Simulation summary

Within EAM (force field), cubic Laves phase TiCo2 is found to have a bulk elastic modulus of 158 GPa.
Li2CdSiS2Se2 in Cc (-0.75% biaxial strain in the (001) plane) was studied in r2SCAN meta-GGA, where its conduction-band effective mass equals 0.24 m₀.
Ta7Mo in P4/mmm (+2% biaxial strain in the (001) plane) was studied in optPBE-vdW (remark: doubtful), where its strain energy equals 9.410 meV atom⁻¹.
Within CAM-B3LYP, Bi2 O5 S1 in Cm, no. 8 (external pressure of 5 GPa) is found to have a calculated bandgap energy of 6.07 eV.
Within r²SCAN+rVV10, Al1 As1 In3 N3 in Pm, no. 6 is found to have an enthalpy of formation of -0.31 eV atom⁻¹.
lanthanum scandium telluride (La2ScTe) in R-3m, no. 166 was studied in HSE06 hybrid DFT, where its lowest optical phonon frequency at Γ (imaginary shown as negative) equals 79.41 cm⁻¹.
Al3 As4 In3 P2 in Cm, no. 8 (external pressure of 2 GPa) was studied in HSE06 hybrid DFT, where its calculated direct gap Eg,dir equals 1.810 eV.
Cr2Fe in P-3m1 was studied in MEAM (force field), where its ΔE relative to Fmmm equals 21.73 meV atom⁻¹.
Within r2SCAN meta-GGA, manganese gallium germanide (MnGaGe) in P4/nmm, no. 129 (ferromagnetic (110) planes stacked antiferromagnetically) is found to have a volume of 16.2 Å³ per atom.
the Fe-Co-Pt compound Fe5Co2Pt in R3m, no. 160 was studied in HISS, where its electronic DOS in a window of about ±0.2 eV centered on the Fermi energy equals 0.305 states/eV per atom, its near-EF spin polarization equals -28.73 % and its maximum spin magnetic moment on a single atom equals 3.333 μB.
NpAu2Ge2 in I4/mmm (+0.75% uniaxial strain along [100]) was studied in HSE06 hybrid DFT (remark: not the ground state; doubtful: the cells may be in different spin or electronic states, so their differences needn't come from the stated change), where its electronic DOS in a window of about ±0.2 eV centered on the Fermi energy equals 0.199 states/eV per atom, its near-EF spin polarization equals 2.03 %, its maximum spin magnetic moment on a single atom equals 3.896 μB, its strain energy equals -124.4 meV atom⁻¹ and its uniaxial normal stress (compression negative) equals 0.648 GPa.
Cl1 I3 Sn1 in P63mc, no. 186 was studied in rev-vdW-DF2, where its enthalpy of formation equals -0.74 eV atom⁻¹.
Within DFT-LDA, CsGeO6I in P312 is found to have a conduction-band effective mass of 0.62 m₀.
rubidium lanthanum selenide (RbLaSe2) in R-3m, no. 166 was studied in WC, where its harmonic mean of the directional hole effective masses equals 0.616 m₀.
Within HSE06 hybrid DFT, the Ir-Ag-Cu-Al compound Ir3AgCu2Al2 in Pmmm, no. 47 is found to have an electronic DOS in a window of about ±0.2 eV centered on the Fermi energy of 0.326 states/eV per atom, a VRH shear modulus G of 90.67 GPa, an isotropic Young's modulus in the Voigt–Reuss–Hill (VRH) scheme of 237.4 GPa, a Poisson's ratio (Voigt–Reuss–Hill average) of 0.309, a longitudinal wave velocity of the polycrystalline aggregate of 4.973 km/s and a S-wave velocity of the polycrystalline material of 2.613 km/s.
Within HSE06 hybrid DFT, Ir3Co4Ru in Cm is found to have a calculated bandgap energy of 0.00 eV.